GaInZnO4 (space group R3m, #160), titanium at the zinc position (Ti_Zn), ordered structure, +2 charge state, defect concentration 1×10²⁰ cm⁻³, electron-phonon scattering neglected / PBEsol (partly with r²SCAN force constants) + T-matrix and Boltzmann transport (remark: the same calculation in r2SCAN missed its lab check on dopants that give free carriers; the defect's scattering is probably a little low; the real, disordered material conducts heat much less well) / average inverse relaxation time for phonon-defect scattering at 0.5 THz (force-constant change ΔK only) 0.020 ns⁻¹ / average inverse relaxation time for phonon-defect scattering at 1 THz (force-constant change ΔK only) 0.33 ns⁻¹ / average inverse relaxation time for phonon-defect scattering at 1.5 THz (force-constant change ΔK only) 2.1 ns⁻¹ / average inverse relaxation time for phonon-defect scattering at 2 THz (force-constant change ΔK only) 20 ns⁻¹ / average inverse relaxation time for phonon-defect scattering at 3 THz (force-constant change ΔK only) 32 ns⁻¹ / average inverse relaxation time for phonon-defect scattering at 4 THz (force-constant change ΔK only) 51 ns⁻¹
gaseous Ni(OH)(acac), name: (acetylacetonato)(hydroxo)nickel / ωB97M-V//ωB97X-D3(BJ) / ground-state spin multiplicity (2S + 1) 3
bare monoclinic WO3(001), ordered monolayer of the thiol C12H23F3S (R-SH → RS* + H*, R = 12,12,12-trifluorododecyl, H* on a surface anion), 3.69 molecules per nm², 2 per cell / optB88-vdW on rev-vdW-DF2 geometries (remark: not checked against measurements; protons moved, so the layer isn't quite the equation's product) / grafting energy per molecule from the vapour onto the ungrafted surface (favourable when negative) -2.37 eV
orthorhombic antipolar ZrO2 (space group No. 61, Pbca) containing cerium on 6.25% of its cation sites, in-plane lattice fixed to the polar phase's (111) plane at +3% biaxial strain, most stable orientation of this phase, one Zr30Ce2O64 special quasirandom structure / r²SCAN+rVV10 (remark: not checked against measurements) / energy above the polar Pca2_1 film 3.7 meV per formula unit
gas-phase dissociative electron attachment e⁻ + Zr(NH2)2(NMe2)2 → Zr(NH2)2(NMe2) + NMe2⁻ / PBE0-D3(BJ)//ωB97X-D3(BJ) (remark: not checked against measurements) / minimum energy thermochemically required for the reaction at 0 K 3.16 eV
antipolar orthorhombic (Pbca) ZrO2 with Ca on 3.12% of the cation sites and Ta on 6.25% of the cation sites, stress-free, one quasi-random Zr29Ta2CaO64 cell / r²SCAN+rVV10 / average volume per cation 33.59 Å^3
Al(CH3CH(CH2)CH3)2Cl(ad) → Al(CH3CH(CH2)CH3)2(ad) + Cl(ad) on Al3Ta(110) (Al-terminated) / RPBE//rev-vdW-DF2 (remark: this method puts whole depositions too far uphill; a pose with a barely broken bond is lower) / reaction energy E_rxn, non-interacting separate adsorbates 0.28 eV
the reaction NCCN* → 2 CN* on Ru(10-15) / harmonic transition-state theory on optB88-vdW//rev-vdW-DF2 (remark: the same calculation in rev-vdW-DF2 missed its lab check on barriers) / log10(kf/s⁻¹) at 200 °C 11.8 / log10(kf/s⁻¹) at 300 °C 12.1 / log10(kf/s⁻¹) at 400 °C 12.4 / base-10 logarithm of the per-site reverse rate constant in s⁻¹ at 300 °C and unit coverages -5.5
amorphous indium zinc oxide with an atomic In:Zn ratio of 1:3, Zn atom (neighbours O at 1.85, 1.90 and 1.91 Å; nearest metal Zn at 3.04 Å; 2.46 Å from the defect) at an O vacancy (charge +2; the missing O was bonded to 2 In and 2 Zn; nearest metals In at 2.2 Å, Zn at 2.5 Å, Zn at 2.5 Å, In at 2.7 Å and In at 3.2 Å) / LAK on r²SCAN geometries (remark: such values missed their lab check; a learned potential made the glass) / electric quadrupole interaction constant C_Q(⁶⁷Zn) 57.8 MHz / asymmetry parameter η of the electric field gradient tensor 0.18
ZrO2:Al (Pca2₁, 6.25% cation-site substitution, 1.56% of O sites vacant for charge balance), (001) epitaxial film, biaxial strain of -2%, alloy modelled by one Zr30Al2O63 SQS, spatially uniform switching via a tetragonal structure / r²SCAN+rVV10 / anion switching displacement relative to the cations (mean) 0.504 Å / average dynamical charge per anion along the switching path -2.06 e
uncovered W(100) substrate, one impact of a neutral 25 eV He atom, incident along the normal, on a line that passes 0.19 Å from W 1.5 Å below the top and 0.21 Å from W 4.7 Å below the top, slab at 0 K, depths below the host's highest atom, negative above it / r²SCAN molecular dynamics (remark: one trajectory, not a mean) / projectile–nearest-atom separation at 11.1 fs 1.01 Å / projectile–nearest-atom separation at 13.7 fs 1.51 Å / projectile–nearest-atom separation at 17.8 fs 2.01 Å / projectile–nearest-atom separation at 19.8 fs 2.27 Å / projectile–nearest-atom separation at 21.8 fs 2.67 Å / projectile–nearest-atom separation at 25.6 fs 3.69 Å
amorphous In-Zn oxide (In:Zn = 1:5), O atom (bonded to 1 In and 3 Zn; 2.62 Å from the defect) at an O vacancy (charge 0; the missing O was bonded to 1 In and 3 Zn; nearest metals Zn at 1.6 Å, Zn at 1.7 Å, In at 2.2 Å, Zn at 2.6 Å and Zn at 3.1 Å) / HSE06 on r²SCAN geometries (remark: such values missed their lab check; a learned potential made the glass) / ¹⁷O C_Q -2.71 MHz